DFT results

DFT-LDA predicts that tetragonal Cr1 Fe3 V4 [P4/mmm, No. 123] has a DOS near E_F (about ±0.4 eV) of 1.256 states/eV per atom, a spin polarisation in the vicinity of the Fermi level of 21.22 % and a highest spin magnetic moment among all atomic sites of 0.742 μB.

DFT-LDA gives trigonal Ba1 Mo1 O6 W1 [P312, No. 149] a DOS near E_F (about ±0.4 eV) of 0.453 states/eV per atom, a spin polarisation in the vicinity of the Fermi level of 55.37 % and a highest spin magnetic moment among all atomic sites of 0.873 μB.

DFT-LDA predicts that Al_Ti^0 in rhombohedral Ag1 Al3 Ti1 [R3m, No. 160] (supercell size: 35 atoms) has a DOS near E_F (about ±0.4 eV) of 0.505 states/eV per atom.

HSEsol gives Al_Ge in rhombohedral Ge1 Ni3 Pt1 Si3 [R3, No. 146] (1 out of 4) (remark: doubtful: the average over energy may be far from the value at the Fermi level itself, and can even change the other way) a DOS near E_F (about ±0.4 eV) of 0.249 states/eV per atom.